gaseous AlF2 by PBE0-D3(BJ) => total dipole moment 1.82 D, HOMO level -7.08 eV, calculated ε_LUMO − ε_HOMO 3.69 eV, zero-point vibrational correction 11.2 kJ mol⁻¹, standard-state entropy at 298 K 266 J/(mol K), harmonic wavenumber of the strongest infrared band 897 1/cm
gaseous TaEt, name: ethyltantalum by ωB97M-V without VV10//ωB97X-D3(BJ) => permanent electric dipole moment 0.13 D
an isolated pair of neutral C and Kr atoms, lowest electronic state found, positive if the Kr end is positive by scalar-relativistic r²SCAN => electric dipole moment at an internuclear distance of 0.9 Å 2.26 D, electric dipole moment at an internuclear distance of 1 Å 2.89 D, electric dipole moment at an internuclear distance of 1.1 Å 3.45 D, electric dipole moment at an internuclear distance of 1.2 Å 3.88 D, electric dipole moment at an internuclear distance of 1.3 Å 4.14 D, electric dipole moment at an internuclear distance of 1.4 Å 4.25 D
gaseous Sn(allyl)2 by PBE0-D3(BJ) => total dipole moment 0.69 D, HOMO level -5.84 eV, calculated ε_LUMO − ε_HOMO 5.13 eV, zero-point vibrational correction 366.2 kJ mol⁻¹, standard-state entropy at 298 K 401 J/(mol K), harmonic wavenumber of the strongest infrared band 1689 1/cm
an isolated pair of neutral Cs and La atoms, lowest electronic state found, positive if the La end is positive by scalar-relativistic r²SCAN => electric dipole moment at an internuclear distance of 1.4 Å 0.63 D, electric dipole moment at an internuclear distance of 1.5 Å 0.36 D, electric dipole moment at an internuclear distance of 1.6 Å 0.18 D, electric dipole moment at an internuclear distance of 1.8 Å 0.58 D, electric dipole moment at an internuclear distance of 2 Å 0.01 D, electric dipole moment at an internuclear distance of 2.2 Å -0.94 D
gaseous Si(SiH3), name: (silyl)silicon by ωB97M-V without VV10//ωB97X-D3(BJ) => permanent electric dipole moment 0.40 D
gaseous Ca(iPr-amd)2, iPr-amd: N,N'-diisopropylacetamidinato by PBE0-D3(BJ) => total dipole moment 0.03 D, HOMO level -5.31 eV, calculated ε_LUMO − ε_HOMO 4.92 eV, zero-point vibrational correction 1278.3 kJ mol⁻¹, standard-state entropy at 298 K 764 J/(mol K), harmonic wavenumber of the strongest infrared band 1557 1/cm
gaseous Hf(NHEt)(NMe2)3 by PBE0-D3(BJ) => total dipole moment 0.46 D, HOMO level -5.83 eV, calculated ε_LUMO − ε_HOMO 5.53 eV, zero-point vibrational correction 853.6 kJ mol⁻¹, standard-state entropy at 298 K 635 J/(mol K), harmonic wavenumber of the strongest infrared band 2963 1/cm